With DFT-r2SCAN, we obtain for TlAgO(SeO4) in C2/c a ⟨q_Bader⟩(Tl) of 1.68 e, a ⟨q_Bader⟩(Ag) of 0.77 e, a ⟨q_Bader⟩(Se) of 2.93 e and a ⟨q_Bader⟩(O) of -1.08 e.
With DFT-r2SCAN, we obtain for Sr5InGe2 in I4/mcm a ⟨q_Bader⟩(Sr) of 1.25 e, a ⟨q_Bader⟩(In) of -2.47 e and a ⟨q_Bader⟩(Ge) of -1.89 e.
Calculations on C13H16N2O5 in #2 with r2SCAN+rVV10 yield a ⟨q_Bader⟩(C) of 0.32 e, a ⟨q_Bader⟩(H) of 0.08 e, a ⟨q_Bader⟩(O) of -0.91 e and a ⟨q_Bader⟩(N) of -0.45 e.
Calculations on SrScOsO6 in #149 with DFT-r2SCAN yield a ⟨q_Bader⟩(Sr) of 1.71 e, a ⟨q_Bader⟩(Sc) of 2.09 e, a ⟨q_Bader⟩(Os) of 2.78 e and a ⟨q_Bader⟩(O) of -1.10 e.
With r2SCAN+rVV10, we obtain for SrThBr6 in #51 a ⟨q_Bader⟩(Sr) of 1.59 e, a ⟨q_Bader⟩(Th) of 2.47 e and a ⟨q_Bader⟩(Br) of -0.68 e.
With r2SCAN+rVV10, we obtain for NiMnSe2 in P4/mmm a ⟨q_Bader⟩(Ni) of 0.71 e, a ⟨q_Bader⟩(Mn) of 1.17 e and a ⟨q_Bader⟩(Se) of -0.94 e.
Calculations on MnNi5Pt6 in Cmmm with DFT-r2SCAN yield a ⟨q_Bader⟩(Mn) of 1.03 e, a ⟨q_Bader⟩(Ni) of 0.41 e and a ⟨q_Bader⟩(Pt) of -0.51 e.
Calculations on NiMoO4·H2O in #15 with r2SCAN+U yield a ⟨q_Bader⟩(Ni) of 1.42 e, a ⟨q_Bader⟩(Mo) of 2.77 e, a ⟨q_Bader⟩(O) of -1.10 e and a ⟨q_Bader⟩(H) of 0.64 e.